MgRhCuZn [Pmmm] / PBEsol+DMFT / largest lasting magnetic moment of any d shell in the paramagnetic regime: 0.020 Bohr magnetons / maximum short-time (τ = 0) d-shell moment: 0.969 Bohr magnetons / quasiparticle mass enhancement: 1.044
RuCoGe2Si2 [R-3m] / r2SCAN meta-GGA / formation energy per atom: -0.16 eV atom⁻¹
NaLiBa2Nb4O12 [I4/mmm], at 6 gigapascals / DFT (PBEsol) / density of states within about 0.4 eV of the Fermi energy: 0.170 states/eV per atom
Mg3PbH2 [Cmcm] / HISS / frequency of the lowest Γ-point optical mode (negative values denote imaginary frequencies): 51.24 cm^-1
Sc4Rh8Zn2InGa [I4/mmm] / OFR2 / density of states within about 0.4 eV of the Fermi energy: 0.333 states/eV per atom
Ti3MoPd2 [P-3m1] / DFT (PBEsol) / volume: 15.2 Å³ per atom
Co2NiAg3 [P3m1], -1% biaxial strain parallel to (0001) / MACE-MPA-0 (machine-learned potential) / volume: 14.5 Å³ per atom
Hg2Mg3Se3Te2 [Cm] / HSE06 hybrid DFT / ⟨dNN⟩ (Mg site, 4-fold coordination): 2.674 Å
NaLiWO4 [I-4] / HSE06 hybrid DFT / calculated energy band gap: 6.62 eV
HfNbSnS6 [Cm] / r²SCAN+rVV10 / density of states within about 0.2 eV of the Fermi energy: 0.285 states/eV per atom
BaSr3O3 [Imm2], +1% biaxial strain parallel to (001) / DFT (PBEsol) / elastic strain energy: 0.471 meV per atom / average in-plane stress (tensile positive): 0.300 GPa
ScLuAl2O6 [P-3m1] / SevenNet-l3i5+D3(BJ) (machine-learned potential) / bulk modulus: 195 GPa
PbGeAs2 [I-42d], constrained to the CdGeAs2 lattice / mBEEF / calculated energy band gap: 0.00 eV
V2CrCo9 [P4/mmm] / HSE06 hybrid DFT / calculated energy band gap: 0.00 eV
RuH3 [Pm-3m] / r2SCAN meta-GGA / density of states within about 0.2 eV of the Fermi energy: 0.338 states/eV per atom / Fermi velocity averaged over the Fermi surface: 5.960 10⁵ m/s / shear modulus (VRH average): 110.4 GPa / VRH-averaged elastic modulus E: 287.6 GPa / elastic modulus C11: 520.2 GPa / elastic modulus C12: 104.5 GPa
YSc3O6 [R-3] / DFT (PBEsol) / calculated minimum direct band gap: 4.153 eV
RuBiO3 [Pm-3m], on the lattice of CrBiO3 / DFT-LDA / density of states within about 0.4 eV of the Fermi energy: 0.772 states/eV per atom
TiSn2Pt2Se10 [C2/m] / r²SCAN+D3(BJ) / volume: 23.8 Å³ per atom
TiMo2SSe5 [P3m1] / HSE06 hybrid DFT (remark: doubtful) / density of states within about 0.2 eV of the Fermi energy: 0.254 states/eV per atom
MgAgAlSe3 [Cm] / DFT (PBEsol) (remark: without LO-TO splitting) / highest-frequency Γ mode without LO–TO splitting: 383 cm^-1
AlB4N5 [I-4m2], -1.5% biaxial strain parallel to (100) / TASK / directionally averaged hole effective mass (harmonic mean): 0.916 m_e
Co2Ge (dicobalt germanide) [Pnma], +1.6% uniaxial deformation along [010], cell otherwise fixed / DFT (PBEsol) / density of states within about 0.4 eV of the Fermi energy: 1.078 states/eV per atom / electron spin polarization in an energy window around EF: -29.32 % / elastic strain energy: 2.694 meV per atom / uniaxial tensile stress (negative in compression): 5.081 GPa
Cu2CdGeTe4 [I-42m] / r2SCAN meta-GGA / formation energy per atom: -0.23 eV atom⁻¹
CsBaHgBi [F-43m], constrained to the RbBaHgBi lattice / TM / directionally averaged hole effective mass (harmonic mean): 0.284 m_e